DFT (r2SCAN) predicts that Ni<sub>3</sub>Te<sub>4</sub> in C2/m (at a pressure of 4.5 GPa) has an average DOS within approximately ±0.2 eV of the Fermi level of 0.534 states/eV per atom.